compound & space group & system & method & mean distance from C to 3 Mo neighbours (for the defect's C) [Å] \\
\hline
2H-MoS2 & P63/mmc & C on S's site next to Se on S's site, 2H polytype, at the measured lattice, charge 0, C3v symmetry & DFT-PBEsol & 2.014 \\